PW91 run on orthorhombic TiSi(010) surface in Cmmm, No. 65, 22.7-Å-thick slab finished: density of states within about 0.2 eV of the Fermi level = 0.607 states/eV per atom
r²SCAN run on monoclinic TiHf₂Se₃Te₃ in Cm, No. 8, freestanding sheet, number of layers: 1 finished: density of states within about 0.2 eV of the Fermi level = 0.203 states/eV per atom
GGA-PBEsol run on trigonal Si₂CGe in P3m1, No. 156 finished: density of states within about 0.2 eV of the Fermi level = 0.189 states/eV per atom
RPBE run on rocksalt TiN finished: density of states within about 0.2 eV of the Fermi level = 0.425 states/eV per atom, mean Fermi velocity = 7.028 10⁵ m/s